1. XA-type Fe₂CoSi: optPBE-vdW heat of formation -0.31 eV per atom
2. MgZr₂Mo (space group #123): TM heat of formation -0.01 eV per atom
3. In₂Ga₇ (space group #162): PBEsol heat of formation 0.04 eV per atom
4. YScTl2Se4 (space group P-1), P-1 order: PBEsol heat of formation -1.30 eV per atom